Calculated properties

## α-quartz SiO2 (space group P3221), vacancy of Si next to interstitial Li, charge -2, spin 1/2, about C1 symmetry, nucleus: O with 1 Si at 1.59 Å and 1 Li at 1.86 Å, 2.32 Å from the atom with the most spin
HSE results
remark: HSE06, which gave the structure, may spread the hole too far
net p spin on the atom (in its PAW sphere): 0.282 electrons